Calculated properties

B2GP-PLYP-D3(BJ)//ωB97X-D3(BJ) predicts that the gas-phase dissociative ionization e⁻ + LaCl3(PMe3) → LaCl3⁺ + PMe3 + 2 e⁻ (remark: not checked against measurements) has a thermochemical threshold energy at 0 K of 11.55 eV. ωB97M-V/SMD//B3LYP-D4 gives the intermediate in the aqueous cleavage of the Mo-O bond of MoO2(OH)-OMoO2OH (a cluster model of MoO3) by F⁻ (4 further explicit waters, etchant at 1 mol/L, a path on which the metal first binds the new group; at this point: with the bond whole and a new group other than water on the metal) a Mo-O Wiberg bond order (bond to the leaving group) of 0.74, an intrinsic atomic orbital charge on the central Mo of 1.93 e, an intrinsic atomic orbital charge on the leaving O of -0.82 e and a Mo-F Wiberg bond order (new bond) of 0.55. RPBE//rev-vdW-DF2 gives the reaction AlCl3I* → AlCl2I* + Cl* on Al/Cu-terminated η2-CuAl(001) (axes b < c < a) (remark: the top lies below the separated reactants or products) an activation barrier from the adsorbed reactant of -0.01 eV. LAK on r2SCAN geometries gives an In atom (bonded to 6 O; 3.81 Å from the defect) at an O vacancy with one H 2.7 Å away (charge -1; as H on metal; the missing O was bonded to 1 In, 1 Ga and 1 Zn; the metals nearest to the vacant site are Ga at 1.6 Å, Zn at 1.7 Å, In at 2.3 Å, Zn at 3.2 Å and Zn at 3.7 Å) in amorphous 5:1:6 indium-gallium-zinc oxide (remark: such values missed their lab check, which had only other elements; a learned potential made the glass; it may ionize in a larger cell; metals trap two of the electrons, and in HSE06 such forms are almost never as stable as charge +1) a quadrupole coupling C_Q of ¹¹⁵In of -156 MHz.